GeIBr in C2/m by r²SCAN+rVV10 => mean bond length between the I site and its 3 nearest neighbours 3.005 Å
Cd4Mg2Se3STe2 in C2, monoclinic by DFT-HSE06 => E_f -0.9 eV atom⁻¹
Cu2In in R3m, rhombohedral by r²SCAN+D3(BJ)-ATM => E_f 0.2 eV atom⁻¹ [observed: Cu2In (η, P63/mmc): formation enthalpy = -24 kJ/mol]
Y3AuAl3Si2 in P-62m by DFT-HSE06 => E_f -0.8 eV atom⁻¹
Na3Li2InO4 in C2, monoclinic by DFT-HSE06 => Γ-point frequency of the computational cell's topmost phonon branch 566.1 cm^-1
wurtzite-derived Zn2SbN3 in Cmc21, orthorhombic by DFT-r2SCAN (remark: doubtful) => static k value 13
AgIr2Cu in P4/mmm, tetragonal by DFT-PBEsol => E_f 0.4 eV atom⁻¹
Cs3RbSe2 in P-4m2, tetragonal by PET-MAD-S 1.6 (machine-learned potential) => single-crystal elastic constant C44 3.84 GPa, Voigt-Reuss-Hill Poisson ratio ν_VRH 0.323, isotropic aggregate VP 2.347 km s⁻¹, transverse elastic wave velocity in the polycrystal 1.199 km s⁻¹, Debye temperature from elastic constants 109.5 K
GeSn3O4 in Amm2, orthorhombic by rVV10 (remark: without LO-TO splitting) => highest Γ-point phonon frequency 439 cm^-1
Fe2Co2Ni3Pt in Fmmm, orthorhombic by DFT-r2SCAN => mean atomic volume 12 A^3/atom
MgPd5 in Cmmm, orthorhombic by EAM (force field) (remark: without LO-TO splitting) => highest Γ-point phonon frequency 345 cm^-1
Na2ZnGeSe4 in Pc, monoclinic by DFT-PBEsol (remark: doubtful) => hole effective mass (harmonic mean over directions) 0.601 mₑ
NbWTiC3 in Amm2, orthorhombic by HISS => density of states N(E) averaged over approximately EF ± 0.2 eV 0.357 states/eV per atom
Ti2SiAsTe2 in P-4m2, tetragonal by r²SCAN+D3(BJ) (remark: without LO-TO splitting) => highest Γ-point phonon frequency 357 cm^-1
ZrPtCoZn in I-4m2 by DFT-r2SCAN => E_f -0.6 eV atom⁻¹
ZrTiSi2O8 in C222, orthorhombic by DFT (LDA) (remark: doubtful: it includes the strain energy of another functional's geometry) => E_f -3.3 eV atom⁻¹